Calculations on the (11-20) surface of LaNbSi3 (P63/mmc) (9.3 Å film) with PET-MAD-S 1.6 (machine-learned potential) yield an E_surf of 1.63 J/m2.